Simulation summary

Pb4SO3 [Pm, No. 6] by r2SCAN => electron band mass 0.78 mₑ
NaSn5 [P-42_1m, No. 113], point defect Cd(Sn) (5-fold site), doped with 10% cadmium by LDA => DOS within ~0.4 eV of E_F 0.452 states/eV per atom
ordered Hf0.25Zr0.5Ti0.25O2 [Cmmm, No. 65], (010) face, 3.4 Å thick layer by PBE => surface energy σ 1.79 J m⁻²
CrTaO4 [Cmmm, No. 65], (100) face, 6.5 Å thick layer by vdW-DF-C09 (remark: doubtful: it includes the strain energy of another functional's geometry) => surface energy σ 1.73 J m⁻²
Ce2NAs [R-3m, No. 166] by r2SCAN => heat of formation -1.50 eV per atom
Hf2TiSnO8 [P2, No. 3] by r2SCAN (remark: doubtful) => hole effective mass (harmonic mean over directions) 4.088 mₑ
brizziite (NaSbO3), (10-11) face, 9.0 Å thick layer by r2SCAN => CBM depth below vacuum 4.26 eV
PdPtGeSi [Pmn21], (100) surface, 7.1 Å film by PET-OMat-S (machine-learned potential) => surface energy σ 1.14 J m⁻²
In3Se2S [Cm, No. 8], isolated sheet, 2-layer slab by HSE06@PBE => CBM depth below vacuum 4.34 eV
In7As6Sb [I-4m2, No. 119], point defect Sn(In) (site 4 of 4), doped with 14.3% tin by r2SCAN => a 4.421 Å, unit-cell parameter c 43.03 Å, average nearest-neighbor distance at the 4-coordinate dopant site 2.753 Å, relative variation of the volume per atom 2.035 %
ordered Sn0.0625Ge0.0625Si0.875 [P-42m, No. 111], neutral point defect V(Si) (site 5 of 5), 32 atoms per supercell, pure elements as reference by PBE (remark: doubtful: it includes the strain energy of another functional's geometry) => ΔE_f 3.28 eV
YScN2 [C2/m], (010) surface, 8.3 Å film by PBEsol => mean nearest-neighbour distance 2.176 Å, film thickness (nucleus to nucleus) 6.589 Å, minimum interatomic distance 2.047 Å